Calculated properties

1. monoclinic HfO2 (P21/c), Au on Hf's site, net spin 0 μB at charge +1 and 1 μB at charge 0, in a metastable form at charge 0: HISS (remark: one charge is never the lowest (negative U); such values missed their lab check) vertical emission energy if radiative (electron capture at charge +1) 2.99 eV, vertical photoionization energy (electron release from charge 0) 5.86 eV
2. 4H-silicon carbide (P63mc), Mg–vacancy defect pair (MgSi–VC), hk configuration, Si(h) and C(k) sites, total magnetic moment 1 μ_B for q = +1 and 0 μ_B for q = 0: r2SCAN (remark: such energies were too low in their lab check) vertical emission energy if radiative (electron capture at charge +1) 2.21 eV, vertical photoionization energy (hole release from charge +1) 0.40 eV
3. alpha-germanium, lattice vacancy (VGe), total magnetic moment 1 μB for q = -3 and 0 μB for q = -4: DD-r2SCAN (remark: one charge would lose its carrier to a band; such values missed their lab check) vertical emission energy if radiative (hole capture at charge -4) 0.68 eV
4. InGaZnO4 (P2/m), vacancy of Ga next to interstitial H, with its cations ordered, net spin 0 μB at charge 0 and 1 μB at charge -1, in a metastable form at charge 0: HISS (remark: one charge is never the lowest (negative U); a lower electronic state was found; one charge would lose its carrier to a band; such values missed their lab check) vertical emission energy if radiative (electron capture at charge 0) 3.39 eV, vertical photoionization energy (hole release from charge 0) 0.65 eV
5. corundum (aluminum oxide), Ru-on-Al substitution (RuAl), total magnetic moment 1 μB for q = 0 and 0 μB for q = -1: DD-r2SCAN (remark: such values missed their lab check) vertical emission energy if radiative (electron capture at charge 0) 3.65 eV, vertical photoionization energy (electron release from charge -1) 5.92 eV, vertical emission energy if radiative (hole capture at charge -1) 4.23 eV, vertical photoionization energy (hole release from charge 0) 6.49 eV
6. α-gallium(III) nitride, interstitial Mo (Mo_i), spin state with total moment 2 μB for defect charge +4 and 3 μB for defect charge +3, metastable form of the defect at charge +4: HISS (remark: an unsure charge correction; such values missed their lab check) vertical emission energy if radiative (electron capture at charge +4) 2.56 eV, vertical photoionization energy (hole release from charge +4) 1.50 eV
7. beta-silicon nitride, Ir-on-Si substitution (IrSi), total magnetic moment 0 μB for q = +1 and 1 μB for q = 0: HISS (remark: such values missed their lab check) vertical emission energy if radiative (electron capture at charge +1) 3.86 eV, vertical photoionization energy (electron release from charge 0) 5.50 eV, vertical emission energy if radiative (hole capture at charge 0) 1.12 eV, vertical photoionization energy (hole release from charge +1) 2.77 eV
8. ordered Hf0.5Zr0.5O2 (Pc), interstitial H (H_i), total magnetic moment 0 μB for q = +1 and 1 μB for q = 0: HSE06 (remark: one charge is never the lowest (negative U); the host also self-traps holes; such energies were too low in their lab check) vertical emission energy if radiative (hole capture at charge 0) 4.06 eV
9. beta-gallium(III) oxide, W-on-Ga substitution (WGa), on Ga bonded to 6 O at 2.00 Å on average, magnetization 1 μB per cell at charge +2 and 2 μB per cell at charge +1: HISS (remark: the host also self-traps holes; such values missed their lab check) vertical emission energy if radiative (hole capture at charge +1) 2.34 eV, vertical photoionization energy (hole release from charge +2) 4.56 eV
10. zinc-blende gallium(III) phosphide, Ru-on-Ga substitution (RuGa), total magnetic moment 2 μB for q = -1 and 3 μB for q = -2: DD-r2SCAN (remark: the spin is unsure; such values missed their lab check) vertical emission energy if radiative (electron capture at charge -1) 0.33 eV, vertical photoionization energy (electron release from charge -2) 0.67 eV, vertical emission energy if radiative (hole capture at charge -2) 1.69 eV, vertical photoionization energy (hole release from charge -1) 2.03 eV
11. diamond cubic Si (Fd-3m), Co on Si's site, net spin 2 μB at charge -1 and 3 μB at charge -2: r2SCAN (remark: one charge would lose its carrier to a band; such energies were too low in their lab check) vertical emission energy if radiative (hole capture at charge -2) 0.76 eV
12. hafnium orthosilicate (I41/amd), vacancy on the Si sublattice (VSi), spin state with total moment 1 μB for defect charge -3 and 0 μB for defect charge -4, metastable form of the defect at charge -4: r2SCAN (remark: one charge is never the lowest (negative U); such energies were too low in their lab check) vertical emission energy if radiative (electron capture at charge -3) 2.25 eV, vertical photoionization energy (electron release from charge -4) 4.75 eV, vertical emission energy if radiative (hole capture at charge -4) 1.24 eV, vertical photoionization energy (hole release from charge -3) 3.75 eV
13. m-zirconium dioxide, W-on-Zr substitution (WZr), total magnetic moment 1 μB for q = +1 and 2 μB for q = 0: HISS (remark: the host also self-traps holes; such values missed their lab check) vertical emission energy if radiative (hole capture at charge 0) 2.91 eV, vertical photoionization energy (hole release from charge +1) 5.02 eV
14. w-aluminum nitride, Be–vacancy defect pair (BeAl–VAl), spin state with total moment 1 μB for defect charge +1 and 0 μB for defect charge 0, metastable form of the defect at charge +1: DD-r2SCAN (remark: the same atoms are lower as another defect; may be a broken-symmetry spin state; the spin is unsure; such values missed their lab check) vertical emission energy if radiative (electron capture at charge +1) 4.39 eV, vertical photoionization energy (hole release from charge +1) 2.26 eV
15. zinc-blende gallium(III) arsenide (F-43m), vacancy on the As sublattice (VAs), total magnetic moment 0 μB for q = +3 and 1 μB for q = +2: r2SCAN (remark: one charge is never the lowest (negative U); one charge would lose its carrier to a band; such energies were too low in their lab check) vertical emission energy if radiative (electron capture at charge +3) 0.67 eV, vertical photoionization energy (hole release from charge +3) 0.28 eV
16. disilicon dinitride oxide (Cmc21), Sn-on-Si substitution (SnSi), total magnetic moment 1 μB for q = -1 and 0 μB for q = -2: HSE06 (remark: one charge is never the lowest (negative U); such energies were too low in their lab check) vertical emission energy if radiative (electron capture at charge -1) 0.24 eV, vertical photoionization energy (electron release from charge -2) 4.25 eV, vertical emission energy if radiative (hole capture at charge -2) 2.35 eV, vertical photoionization energy (hole release from charge -1) 6.36 eV
17. wurtzite ZnO (P63mc), Rh on Zn's site, net spin 1 μB at charge +2 and 2 μB at charge +1: DD-r2SCAN (remark: such values missed their lab check) vertical emission energy if radiative (electron capture at charge +2) 1.23 eV, vertical photoionization energy (electron release from charge +1) 3.28 eV, vertical emission energy if radiative (hole capture at charge +1) 0.07 eV, vertical photoionization energy (hole release from charge +2) 2.12 eV
18. alpha-quartz silicon dioxide (P3221), C-on-O substitution (CO), total magnetic moment 0 μB for q = +2 and 1 μB for q = +1: HSE06 (remark: one charge is never the lowest (negative U); such energies were too low in their lab check) vertical emission energy if radiative (electron capture at charge +2) 4.01 eV, vertical photoionization energy (electron release from charge +1) 7.10 eV, vertical emission energy if radiative (hole capture at charge +1) 0.72 eV, vertical photoionization energy (hole release from charge +2) 3.81 eV
19. A-type lanthana, vacancy on the O sublattice (VO), on O bonded to 6 La at 2.73 Å on average, magnetization 1 μB per cell at charge +1 and 0 μB per cell at charge 0: DD-r2SCAN (remark: such values missed their lab check) vertical emission energy if radiative (electron capture at charge +1) 0.72 eV, vertical photoionization energy (electron release from charge 0) 2.04 eV